A surface Ta atom (bonded to 5 O, and to O of the adsorbate; 1.9 Å below the adsorbate-free surface's top heavy atom) beside reacted acetic acid (split into C2H3O2 (on Ta) and H (on O)) on a-Ta2O5 (4.7 OH/nm²) (adsorbed at an areal density of 0.79/nm²) was studied in HSE06 ΔSCF on r2SCAN+rVV10 geometries (remark: its lab check passed, but had no case like this; one small patch, and a learned potential made the glass; the surface is metastable, as it has a lower form; its calibration, in a metal, may not carry over; other products may be lower; less sure for a transition metal in a compound), where its core-level Ta 4f7/2 binding energy (from the vacuum level of the adsorbate-free surface, calibrated to one measured line) equals 31.29 eV.
Within PBEsol ΔSCF on r2SCAN+rVV10 geometries, a surface Ta atom (bonded to H and 10 Ta; level with the adsorbate-free surface's top heavy atom; one of 5 alike) beside reacted Si2H6 (split into H2Si2 (on Ta) and 4 × H (on Ta)) on clean Ta(110) (adsorbed at an areal density of 0.81/nm²) (remark: its lab check passed, but had no case like this; other products may be lower) is found to have a core-level Ta 4f7/2 binding energy (from the Fermi level, calibrated to one measured line) of 21.87 eV and a core-level Ta 4f7/2 binding-energy shift (relative to the substrate's own line) of 0.30 eV.
Within HSE06 ΔSCF on r2SCAN+rVV10 geometries, a Ta atom (in C12H29N3Ta; bonded to 3 N, and to O of the surface) of reacted Ta(NtBu)(NEt2)3 (split into C12H29N3Ta (on O and Zr) and C4H10N (on Zr)) on bare monoclinic ZrO2(-111) (coverage 0.56 per nm²) (remark: its lab check passed, but had no case like this; its calibration, in a metal, may not carry over; other products may be lower; less sure for a transition metal in a compound) is found to have a core-level Ta 4f7/2 binding energy (from the vacuum level of the adsorbate-free surface, calibrated to one measured line) of 29.95 eV.
A surface Ta atom (bonded to 5 N, and to Cl of the adsorbate; 0.5 Å below the adsorbate-free surface's top heavy atom; one of 2 alike) beside reacted SOCl2 (split into OS (on Ta) and 2 × Cl (on Ta)) on distorted cubic TaN(100) without adsorbates (adsorbed at an areal density of 0.65/nm²) was studied in r2SCAN ΔSCF on r2SCAN+rVV10 geometries (remark: its lab check passed, but had no case like this; the thin slab distorts; the surface is metastable, as it has a lower form; the slab is probably too thin, so it may be 0.4 eV off; its calibration, in a metal, may not carry over; other products may be lower), where its core-level Ta 4f7/2 binding energy (from the Fermi level, calibrated to one measured line) equals 24.12 eV.